- tetragonal BaGeK2O4 in I-4, pressurized to 3 GPa: WC me* 0.42 m₀
- B3NP2 in Imm2: GLLB-SC me* 0.36 m₀
- Si8CGe7 in C2, +1.5% biaxial strain in the (001) plane: GFN1-xTB (tight binding) (remark: doubtful) me* 0.31 m₀
- GeSi2N4 in Pm, +1.5% uniaxial strain along [100]: GFN1-xTB (tight binding) me* 0.87 m₀